Within r2SCAN meta-GGA, As(i) diffusion in zinc-blende boron nitride (-1 charge state) is found to have an E_mig for 3D diffusion of 6.71 eV.
Within r²SCAN+U, Ca and Fe on each other's sites in CaFeF5 (space group P21/c) (charge: 0) is found to have a defect formation energy E_form of a closely spaced antisite pair of 1.60 eV.
Cobalt incorporated on the vanadium sublattice (Co(V)) in alpha-vanadium(V) oxide (space group Pmmn) was studied in r²SCAN+rVV10 with HSE06 band edges, where its number of unpaired electrons per defect of charge +4 equals 4, its number of unpaired electrons per defect of charge 0 equals 2 and its number of unpaired electrons per defect of charge -2 equals 4.
Within PBE0, hydrogen at an interstitial site (H(i)) in w-aluminum nitride is found to have a (+1/-1) CTL above the VBM of 3.61 eV.
The (010) surface of Y2Co(SO4)2(TeO3)2 (space group P-1) (ending in O over O and OTe) was studied in r²SCAN+U, where its surface formation energy equals 0.36 J/m².
The (010) surface of FeP3O11 (space group C2/c) (ending in O (out of PO3) over 2 O, 2 O (out of PO3), 2 P, half a plane of O, 2 O, PO (out of PO3), 2 O, 2 Fe, 2 O, 2 O, PO2 (out of PO3) and 2 P, from the bulk band edges) was studied in HSE06 hybrid DFT, where its VBM depth below vacuum equals 11.06 eV.
Within r²SCAN with HSE06 band edges, oxygen incorporated on the sulfur sublattice (O(S)) in 8H-zinc sulphide (space group P63mc) (Wyckoff position 2b at (1/3, 2/3, 0.84), growth conditions that minimize the defect formation energy) is found to have a formation energy ΔEf with the Fermi level at the center of the bandgap of 0.62 eV.
A (100)-oriented surface of cubic Zr3Au2Al (space group Fd-3m) (outermost layer 4 Zr, subsurface Zr) was studied in r2SCAN meta-GGA, where its work function equals 3.42 eV.